Computed values

We ran r2SCAN meta-GGA on the (101) surface of Ti<sub>2</sub>Pd<sub>2</sub>InBi (I-42d) (top layer Pd, then TiBi, Pd and TiIn, from the bulk band edges) and found that its electron affinity χ is 3.78 eV.
When the (31-1) surface of VF<sub>4</sub> (P2<sub>1</sub>/c) (top layer F (out of V<sub>2</sub>F<sub>2</sub>), then 2 F, F, V<sub>2</sub>F (out of V<sub>2</sub>F<sub>2</sub>) and F, from the bulk band edges) is calculated with r2SCAN+U+rVV10, the electron affinity χ is 6.87 eV.
We ran HSE06 hybrid DFT on the (001) surface of Y<sub>2</sub>MgVO<sub>6</sub> (P2<sub>1</sub>/c) (top layer 0.5 O (out of 2 O), then Y<sub>2</sub>O<sub>2</sub>, 2 O, MgV, 2 O, Y<sub>2</sub>O<sub>2</sub>, 2 O and MgV, from the bulk band edges) and found that its electron affinity χ is 2.95 eV.
We ran HSE06 hybrid DFT on the (001) surface of ordered Hf<sub>0.875</sub>Zr<sub>0.125</sub>O<sub>2</sub> (P1) (top layer 2 O, then 2 O and HfZr, from the bulk band edges) and found that its electron affinity χ is 2.84 eV.
We ran r2SCAN meta-GGA on the (110) surface of Cd<sub>2</sub>GeSiP<sub>4</sub> (I-4) (top layer P, then CdSi, from the bulk band edges) and found that its electron affinity χ is 3.89 eV.
When the (11-1) surface of AgZrO(AsO<sub>4</sub>) (C2/c) (top layer O, then Zr, from the bulk band edges) is calculated with r2SCAN meta-GGA, the electron affinity χ is 4.02 eV.
We ran HSE06 hybrid DFT on the (100) surface of tetragonal Rb2TeI6 (P4/mnc) (ending in I over I and Rb2TeI2, from the bulk band edges) and found that its electron affinity χ is 4.41 eV.
When the (010) surface of Ca<sub>3</sub>IrO<sub>6</sub> (P2<sub>1</sub>/c) (top layer O, then O, from the bulk band edges) is calculated with HSE06 hybrid DFT, the electron affinity χ is 4.86 eV.